Formula	Case	Theory	Remark	Result
non-crystalline SiO₂ with 4.1 surface OH groups per square nanometer	reaction O-[C4H12NSi]* + MoF6 → O-MoF5* + [C4H12NSi]F at a full inhibitor layer of bis(dimethylamino)dimethylsilane (bound by SiMe2(NMe2)2 + H* → SiC4H12N* + C2H7N; 2.1 per nm²), 1.45 nm² periodic slab, gas held at 10 Pa	transition-state theory on optB88-vdW//r2SCAN+rVV10	not checked against measurements; one patch of a glass that a learned potential made; the slab has a lower form; with estimated vibrations	lg(k/s⁻¹) for the reaction starting from the adsorbed state, 400 °C -4.6
(0001) surface of β-Si₃N₄ with 6.0 OH and 6.0 NH groups per square nanometre	reaction Ru(PhEt)(Et-chd) → RuC8H12(H)* + C8H10* (addition of the surface's N-H to its Et-chd ligand and its Ru, with what it took from the surface in brackets, in which further bonds part too; Ru(PhEt)(Et-chd) = (1-ethyl-1,4-cyclohexadiene)(ethylbenzene)ruthenium), 1.50 nm² periodic slab, gas held at 10 Pa	transition-state theory on rev-vdW-DF2//r2SCAN+rVV10	this method missed its lab check on sticking probabilities; a higher saddle may lie on the way; a lower path may exist; a spin crossing wasn't calculated; the slab has a lower form; with estimated vibrations	lg(k/s⁻¹) for the reaction starting from the adsorbed state, 250 °C -13.5
non-crystalline HfO₂ with 6.7 surface OH groups per square nanometer	reaction Hf(NMe2)4 → Hf(NMe2)3* + NMe2* (Hf(NMe2)4 = tetrakis(dimethylamido)hafnium), 1.19 nm² periodic slab, gas held at 10 Pa	transition-state theory on HSE06-D3(BJ)//r2SCAN+rVV10	r2SCAN+rVV10 missed its lab check on sticking probabilities; includes a rearrangement of the surface; one patch of a glass that a learned potential made; with estimated vibrations	lg(k/s⁻¹) for the reaction starting from the adsorbed state, 250 °C 11.9
bare (0001) face of ruthenium	reaction [C4H9S]* + Ti(NMe2)4 → NMe2* + [C4H9S]Ti(NMe2)3 (Ti(NMe2)4 = tetrakis(dimethylamido)titanium) at a full inhibitor layer of butanethiol (bound by BuSH → C4H9S* + ½ H2; 5.7 per nm²), less one molecule per cell,, 1.57 nm² periodic slab, gas held at 10 Pa	transition-state theory on optB88-vdW//r2SCAN+rVV10	not checked against measurements; from a constrained structure, not a true saddle; with estimated vibrations	lg(k/s⁻¹) for the reaction starting from the adsorbed state, 250 °C -31.5
non-crystalline Al₂O₃ with 7.2 surface OH groups per square nanometer	reaction AcOH → OAc* + H* (by O-H scission; AcOH = acetic acid), 1.11 nm² periodic slab, gas held at 10 Pa	transition-state theory on rev-vdW-DF2//r2SCAN+rVV10	this method missed its lab check on sticking probabilities; includes a surface proton's move; one patch of a glass that a learned potential made; the slab has a lower form	lg(k/s⁻¹) for the reaction starting from the adsorbed state, 250 °C 11.2
bare TiN(100) surface	reaction [C4H7O]* + Ru(EtCp)2 → EtCp* + [C4H7O]Ru(EtCp)* (Ru(EtCp)2 = bis(ethylcyclopentadienyl)ruthenium) at a full inhibitor layer of butanal (bound by butanal → C4H7O* + ½ H2; 5.6 per nm²), less one molecule per cell,, 1.78 nm² periodic slab, gas held at 10 Pa	transition-state theory on optB88-vdW//r2SCAN+rVV10	not checked against measurements; from a constrained structure, not a true saddle; with estimated vibrations	lg(k/s⁻¹) for the reaction starting from the adsorbed state, 250 °C -27.3